DFT results

crystal  space group  system  method  remark  maximum change in position of a host atom [angstrom]
WCr7  R-3m  neutral H interstitial (H_i), 32-atom supercell  DFT (r2SCAN)  doubtful  0.077
Ti4C3O  R-3m  neutral N interstitial (N_i), 32-atom supercell  DFT (r2SCAN)  -  0.264
Mg7Ga4  P-6m2  neutral Mg self-interstitial (Mg_i), 33-atom supercell  DFT (r2SCAN)  -  2.504
tetragonal germanium monophosphide  I4mm  neutral P self-interstitial (P_i), 32-atom supercell  DFT (r2SCAN)  -  1.127
YPdAs  P4/nmm  neutral He interstitial (He_i), 24-atom supercell  DFT (r2SCAN)  -  0.080
HfZr5C5  P-1  neutral N interstitial (N_i), 33-atom supercell  DFT (r2SCAN)  -  0.114
Pb2Sn4Se5Te  P3m1  neutral Pb self-interstitial (Pb_i), 36-atom supercell  DFT (r2SCAN)  -  2.953
SrCa3Sn4O12  Pm  neutral O-site vacancy (V_O) (site 3 of 8), 40-atom supercell  hybrid DFT (HSE06)  -  0.144
Y2Pt4Ge3Si  P-4m2  neutral Ar interstitial, 30-atom cell  DFT (r2SCAN)  -  0.790
La2PdCuGe2  P-6m2  neutral Pd self-interstitial (Pd_i), 24-atom supercell  DFT (r2SCAN)  -  0.610
Ti6ZnSn  Pm-3  neutral H interstitial (H_i), 32-atom supercell  DFT (r2SCAN)  -  0.062
Ga2Al4N3P3  Cm  neutral Ga-site vacancy (V_Ga) (3-fold site), 24-atom supercell  DFT (r2SCAN)  -  0.358